Crystal & Symmetry & System & Theory & Remark & Result \\
\hline
Li$_{4}$BaAs$_{2}$ & R-3m, rhombohedral & (0001) facet & r2SCAN+rVV10 & - & ionization potential 3.54 eV \\
MoPO4 & Cmcm & - & hybrid DFT (HSE06) & - & calculated smallest direct band-gap energy E$_{g}$,dir 3.31 eV \\
Cs$_{2}$C$_{2}$O$_{4}$ & P2$_{1}$/c, monoclinic & (11-1) facet & r2SCAN+rVV10 & - & E$_{surf}$ 0.35 J/m2 \\
Li24NiZn7P4 & P3m1 & (02-21) surface, no spin & DFT-PBEsol & - & E$_{surf}$ 0.73 J/m2 \\
NdAuS$_{2}$ & R-3m, rhombohedral & - & r2SCAN+rVV10 & 4f moments left out & magnetic moment 0.00 μB/atom \\
cristobalite-like BPO$_{4}$ & - & (100) facet & DFT (r2SCAN) & - & ionization potential 9.24 eV \\
TiTa$_{2}$Si$_{6}$ & P6$_{2}$22, hexagonal & - & r2SCAN+rVV10 & - & E$_{f}$ -0.53 eV atom⁻¹ \\
Yb$_{2}$PaN$_{3}$ & C2/m, monoclinic & - & DFT (r2SCAN) & the magnetic order is undecided & magnetic moment 0.03 μB/atom \\
SnGe2 & P-3m1 & - & DFT (r2SCAN) & - & compression modulus 58 GPa \\
LaPd4Al & P4/mmm & - & DFT (r2SCAN) & - & calculated energy band gap 0.00 eV \\
spinel ZnCo$_{2}$S$_{4}$ & - & - & DFT (r2SCAN) & - & compression modulus 117 GPa \\
Dy2O3 & P42/nmc & - & DFT (r2SCAN) & - & Wulff-shape surface energy Σγ_hkl A$_{hkl}$/ΣA_hkl 1.08 J/m2; percentage of total facet area from the dominant form in the equilibrium morphology 78 %; ECS flatness 1.02; elongation ratio of the Wulff shape 1; sphericity Ψ of the equilibrium particle shape 0.89; 5 nm particle formation energy -3.713 eV atom⁻¹ \\
Ba2FeTaO6 & P4/mmm & - & r2SCAN+U & - & density 7.49 g/cm3; decomposition energy (negative if stable) 23 meV atom⁻¹ \\
Y$_{4}$N$_{3}$ & R-3m, rhombohedral & - & r2SCAN+rVV10 & - & compression modulus 117 GPa \\
CrNbMo$_{2}$O$_{10}$ & Pmc2$_{1}$, orthorhombic & - & r2SCAN+U & - & volume 17.0 Å³/atom \\
La$_{3}$Sc$_{2}$Al$_{3}$O$_{12}$ & Ia-3d, cubic & ion: O, by: vacancy, directions: 1 & a learned potential (on structures that it relaxed and DFT didn't) & - & activation energy for oxygen migration by the vacancy mechanism along the most favourable path, from a machine-learned interatomic potential 1.22 eV \\